Computed values

[r2SCAN-D4//ωB97X-D3(BJ)] gas-phase dissociative ionization e⁻ + AuCl(PMe3) → AuCl + PMe3⁺ + 2 e⁻ (remark: not checked against measurements): thermochemical threshold energy at 0 K = 10.86 eV
[PBE0-D3(BJ)] gas-phase reaction Ir(iPr-amd)(C2H4)2 + NH3 → Ir(NH2)(C2H4)2 + HiPr-amd, iPr-amd: N,N'-diisopropylacetamidinato (remark: not checked against measurements): reaction enthalpy at 298 K = 132.6 kJ/mol, reaction entropy at 298 K and 1 bar = 68 J/(mol K)
[r2SCAN+rVV10//rev-vdW-DF2] reaction MoCp2Cl2* + O* → Mo(cyclo[CCHCHCHCH])CpCl2* + OH* on Mo(110) (remark: this method puts whole depositions too far uphill): reaction energy (each species adsorbed separately) = -2.88 eV
[rev-vdW-DF2] solid Ru(acac)3, molecular crystal, space group P21/c, 4 formula units per primitive cell, an ordered model of a disordered crystal: mean Ru-O bond length = 2.006 Å, shortest intermolecular O-H contact = 2.28 Å, shortest intermolecular C-H contact = 2.76 Å, shortest intermolecular H-H contact = 2.22 Å, shortest intermolecular Ru-C contact = 4.33 Å
[r2SCAN on r2SCAN+rVV10 geometries] 2H-WS2 (P63/mmc) with N on 1.56% of the S sites (5.7×10²⁰ cm⁻³), bulk layered crystal, periodic array of neutral dopants, at the undoped r2SCAN+rVV10 lattice, no spin-orbit coupling (remark: not checked against measurements): spectral weight kept by the unfolded band (at the Fermi surface) = 52 %, share of the band on N (at the Fermi surface) = 10 %, share of the band on the replaced atom before doping (at the Fermi surface) = 0.5 %
[LDA on r2SCAN+rVV10 geometries] short-circuited V(001)/BaTiO3(001)/V(001) capacitor with a tetragonal P4mm film, 17 cation planes thick, ending in BaO, bcc V strained to fit the film, abrupt single-domain model, polarity named as it started (remark: not checked against measurements; the electrode is strained by up to 5.9%; the film lost most of its polarization as it relaxed; carriers spilled into the film in r2SCAN+rVV10, so barriers and fields reflect a pinned band edge, not the interface; rough, as the potential in the film isn't linear): out-of-plane electric field in the film (negative if it opposes the polarization) = -0.1 MV/cm
[CCSD(T)//ωB97X-D3(BJ)] the gas-phase reaction MoO2Br2 + HOSiH2OSiH2OH → MoO2(OSiH2OSiH2OH)Br + HBr, second reactant: a molecular model of a pair of neighbouring silanols; surface modeled: silica (remark: not checked against measurements; the new group bends back onto the metal, which a surface may not allow): reaction enthalpy at 298 K = -9.0 kJ/mol
[r2SCAN+rVV10] Q³ α-cristobalite SiO2(101) surface (4.9 SiOH nm⁻²), loss peak (mostly the O-H stretch of hydrogen-bonded OH bonded to Si) in the infrared difference spectrum (after less before, reacting groups only, field normal to the surface, 20 cm-1 line width) of the step O-Hf(C5H5)(NMe2)2* → O-HfH(C5H5)(NMe2)* + MeN=CH2 (earlier: HfCp(NMe2)3 binds at O-H and loses NMe2 as HNMe2), slab model with a cell area of 1.6 nm² (remark: such values missed their lab check in r2SCAN+rVV10; the product may have lower forms): harmonic wavenumber = 2596 cm-1
[DD-PBE0] one added water molecule (whole or as two hydroxyls) in amorphous Ga-Zn oxide (Ga:Zn = 1:5), at a site beside a void where it rests at charge 0 as two hydroxyls, with O bonded to Ga at 1.90 Å, Zn at 2.01 Å, Zn at 2.10 Å, and O bonded to Zn at 1.95 Å, Zn at 2.06 Å, Fermi level at the conduction band minimum, against water vapour (remark: a learned potential made the glass; not checked against measurements, and a related check on crystals missed; without dispersion; one site in one model): formation energy (charge 0) = -1.36 eV
[HISS + one-dimensional multiphonon theory with HSE06 coupling] HfZrO4 (Pc), Co on Hf's site, net spin 3 μB at charge -2 and 2 μB at charge -3 (remark: a lower electronic state was found; other routes probably dominate; such values missed their lab check badly, and real capture can be far faster): direct multiphonon capture cross-section at 300 K (electron capture at charge -2) = 2.6e-23 cm²
[ωB97M-V on a saddle from the learned potential OrbMol-v2] vapor-phase exchange reaction of NbF5 with SiH3N(CH3)2 yielding Nb(N(CH3)2)F4 and SiH3F (remark: not checked against measurements; DFT didn't confirm this saddle): transition-state electronic energy relative to the separated reactants (singlet path) = -29.1 kJ/mol
[optB88-vdW//rev-vdW-DF2] SiH4 adsorbed on the Cl-precovered (8.5 nm⁻²), Co/Si-terminated CoSi(100) surface, periodic surface cell of 1.17 square nanometres (remark: a rough estimate, and no saddle): energy to press the molecule through the layer, relative to the gas = 0.30 eV
[rev-vdW-DF2//r2SCAN+rVV10] clean bixbyite In2O3(111), reaction In* + 3 HCl(g) + pyridine(g) → In vacancy holding 3 H + InCl3(py)(g) (py = pyridine) at a top In atom (originally bonded to 5 O), in-plane supercell area: 1.78 nm2 (remark: not checked against measurements; the last uptake includes an O atom's return to its site): overall reaction energy per atom removed = -2.59 eV
[ωB97X-D3(BJ)] [MoF6···Si(NH2)4]‡ transition state on the gas-phase pathway to Mo(NH2)F5 + SiF(NH2)3, singlet path; second reactant: a molecular model of an amino group; surface modeled: silicon nitride: Mo-F distance (breaking bond) = 2.02 Å, Mo-F Mayer bond order (breaking bond) = 0.58, Si-N distance (breaking bond) = 1.94 Å, Si-N Mayer bond order (breaking bond) = 0.72, Mo-N distance (forming bond) = 2.14 Å, Mo-N Mayer bond order (forming bond) = 0.79
[r2SCAN+rVV10] one Li atom on a free-standing 1H-WSe2 sheet missing one complete WSe_6 trigonal prism, at the saddle point for penetration through the sheet: distance from the sheet's mid-plane = 0.00 Å, Bader charge of Li = 0.89 e, Hirshfeld moment of Li = 0.01 μB, net spin moment = 1 μB, shortest Li-W distance = 3.18 Å, deformation energy of the sheet = 0.10 eV
[r2SCAN meta-GGA] HfSiO4 (I4_1/amd, no. 141), phosphorus-on-oxygen substitution (P_{O}): Bader charge of the P atom (defect charge +5) = 2.32 e, Bader charge of the P atom (defect charge +3) = 0.87 e, Bader charge of the P atom (defect charge +1) = -0.44 e, Bader charge of the P atom (defect charge 0) = -1.13 e, Bader charge of the P atom (defect charge -1) = -1.63 e
[DFT-LDA] Lu-doped m-Hf0.5Zr0.5O2 (P21/c), 12.5 cat% Lu, with 3.12% compensating O vacancies, fully relaxed Hf14Zr14Lu4O62 supercell, one special quasi-random structure (remark: not checked against measurements): mean optical permittivity = 4.97
[optB88-vdW//rev-vdW-DF2] decomposition of adsorbed CHOH to adsorbed CH and adsorbed OH on the Ir(111) surface (remark: not checked against measurements): reaction energy (each species adsorbed separately) = -0.25 eV
[HISS] ZnSe, nickel-on-zinc substitution (Ni_{Zn}), total magnetization (μB): 2 for q = 0, 1 for q = -1 (remark: such barriers missed their lab check, and real ones can be far lower): classical capture barrier from the configuration-coordinate curves (electron capture at charge 0) = 0.58 eV, Marcus capture barrier (electron capture at charge 0) = 0.54 eV
[r2SCAN meta-GGA] Ta (Im-3m), free-standing 1.52 nm diameter [100] nanowire, 33 atoms per repeat, 300 K, current along the wire (remark: not checked against measurements; a slightly lower magnetic state may exist): ballistic conductance = 27.5 G₀, ballistic conductance per cross-sectional area = 1.18 ×10¹⁵ S/m², ratio to the bulk's ballistic conductance per area = 0.669, ratio to the bulk's conductivity (at the same constant relaxation time) = 0.446
[r2SCAN+rVV10] OH-terminated α-Al2O3(0001) with 15.3 bridging OH nm⁻², band of the skeletal bend at Al bonded to six O (mixed with the antisymmetric Al-O stretch of O bonded to two Al and Hf; skeletal bend at Hf bonded to six O; one mode per cell) at the reacting site after the step O-H* + Hf(OMe)4 → O-Hf(OMe)3* + MeOH, slab model with a cell area of 1.4 nm² (remark: such values missed their lab check in r2SCAN+rVV10; the product may have lower forms; less sure, as it couples to atoms that were held): harmonic wavenumber = 636 cm-1, harmonic wavenumber with D in place of H = 626 cm-1
[r2SCAN molecular dynamics] pristine tungsten (100) surface, one impact of a neutral 8 eV He atom, target at 0 K, bombarded at normal incidence, line of incidence 1.65 and 1.80 Å from two W atoms in the top surface plane, depth zero at the highest host atom, negative on the vacuum side (remark: one trajectory, not a mean): depth of the projectile (at 0.7 fs) = -3.07 Å, depth of the projectile (at 4 fs) = -2.42 Å, depth of the projectile (at 7.4 fs) = -1.77 Å, depth of the projectile (at 11 fs) = -1.13 Å, depth of the projectile (at 15 fs) = -0.49 Å, depth of the projectile (at 21.4 fs) = 0.16 Å
[LAK + defect scattering theory] Al5Mo (#167), Cl-for-Al substitution, aluminum site at Wyckoff position 12c (remark: not checked against measurements): residual resistivity in the dilute limit (averaged over directions) = 39.2 μΩ cm per at.%
[rev-vdW-DF2//r2SCAN+rVV10] 4H-polytype SiC(0001) covered by H, reaction CH4(g) + H* → CH3* + H2(g) (exchange with a surface group; the two bonds swap partners) at a surface Si atom, 0.98 nm² simulation cell (remark: not checked against measurements): adsorption energy before reaction (negative if bound) = -0.09 eV, reaction energy (from the separated reactants to the separated products) = 0.16 eV, reaction energy (from the separated reactants to the adsorbed products, before desorption) = 0.12 eV, desorption energy of the gaseous product = 0.04 eV
[HSE06 on r2SCAN geometries] amorphous InGaZnO4, O atom (bonded to 2 In, 1 Ga and 1 Zn at 1.89 to 2.20 Å), defect-free, quenched sample 4 (remark: such values missed their lab check; a learned potential made the glass): quadrupole coupling C_Q of ¹⁷O = 2.40 MHz
[r2SCAN+rVV10] bare Ru(0001), reaction Ru(EtCp)2 → C14H17Ru* + H* (by C-H scission; Ru(EtCp)2 = bis(ethylcyclopentadienyl)ruthenium) at a full inhibitor layer of hexafluoroacetylacetone (enol) (bound by Hhfac → C5HO2F6* + ½ H2; 2.5 per nm²), 1.57 nm² cell (remark: not checked against measurements; the inhibitors move aside, over an unknown barrier): transition-state energy (relative to the separated reactants) = 0.27 eV, activation barrier (from the adsorbed state) = 1.01 eV, shift of the transition-state energy by the inhibitor (inhibited less uninhibited surface, each at its best site) = 2.56 eV, reaction energy (from the separated reactants to the adsorbed products) = -0.57 eV
[PBE0-D3(BJ)/SMD//B3LYP-D4] the aqueous oxidation of the Ga-P bond of Ga(OH)2(H2O)-PH2 (a cluster model of GaP) by Cl2, 3 further explicit waters, etchant at 1 mol/L, multistep oxidation (remark: this method missed its lab check; includes the metal's uptake of water; the metal may hold too few waters): Gibbs energy of the reactant complex relative to the separated reactants (25 °C) = -7.0 kJ/mol, Gibbs energy of the first intermediate relative to the separated reactants (with the bond whole and no new group other than water on the metal after the oxidant has split, 25 °C) = -208.7 kJ/mol, Gibbs energy of the second intermediate relative to the separated reactants (with the bond whole and no new group other than water on the metal after the oxidant has split, 25 °C) = -235.2 kJ/mol, Gibbs energy of the third intermediate relative to the separated reactants (with the bond whole and a new group other than water on the metal after the oxidant has split, 25 °C) = -238.1 kJ/mol, Gibbs energy of the fourth transition state relative to the separated reactants (Ga-P breaks, 25 °C) = -230.4 kJ/mol, Gibbs energy of the product complex relative to the separated reactants (25 °C) = -343.3 kJ/mol
[ωB97X-D3(BJ)] the reactant complex of the gas-phase protolysis Ru(dmpd)2 + HCOOH → Ru(HCOO)(dmpd) + Hdmpd, singlet; Hdmpd: 2,4-dimethyl-1,3-pentadiene, dmpd: 2,4-dimethylpentadienyl: H-C distance (bond that the reaction forms) = 2.28 Å, H-C Mayer bond order (bond that the reaction forms) = 0.05
[r2SCAN + Boltzmann transport with a constant mean free path] SrPt2Cd4 (P4_2/mnm, no. 136), structure optimized with r2SCAN (remark: this method missed its lab check; the bands' parts of the mean Hall coefficient nearly cancel, so unequal scattering could change even its sign): apparent carrier density from the size of the mean Hall coefficient at 295 K = 19.1 ×10²² cm⁻³, Hall mobility at 295 K per nm of mean free path = 0.216 cm²/(V s)
[ωB97X-D3(BJ)] intermediate complex in the ligand exchange NbF5 + AlH(CH3)2 → NbHF4 + Al(CH3)2F in the gas phase, singlet state, old and new bonds both present: entropy at 298 K and 1 bar relative to the separated reactants = -170.6 J/(mol K), Nb-Al distance (additional bond between the two reactants) = 2.98 Å, Nb-Al Mayer bond order (additional bond between the two reactants) = 0.17, total Hirshfeld charge on the first reactant's atoms = -0.04 e
[r2SCAN+rVV10] PCl3 adsorbed on bare Rh(111), coverage 1.01 per nm², reacted: split into P (on Rh) and 3 × Cl (on Rh), 3 P-Cl bonds opened (remark: this method missed its lab check; other products may be lower): reactive adsorption energy from the gas (negative if exothermic) = -6.15 eV
[r2SCAN-D4/SMD//B3LYP-D4] F⁻-assisted hydrolysis of the Si–Si bond in the silicon cluster model Si(OH)3-SiH3 in aqueous solution, associative attack at 1 molar etchant, with 3 more water molecules included explicitly (remark: this method missed its lab check): Gibbs energy of the reactant complex relative to the separated reactants (25 °C) = 0.4 kJ/mol, Gibbs energy of the first transition state relative to the separated reactants (Si-O forms, 25 °C) = 56.0 kJ/mol, Gibbs energy of the first intermediate relative to the separated reactants (adduct, 25 °C) = 52.5 kJ/mol, Gibbs energy of the second transition state relative to the separated reactants (Si-Si breaks and H transfer, 25 °C) = 68.4 kJ/mol, Gibbs energy of the second intermediate relative to the separated reactants (with the bond broken and a new group on the center, 25 °C) = 28.7 kJ/mol, Gibbs energy of the third transition state relative to the separated reactants (3 H transfers, 25 °C) = 19.1 kJ/mol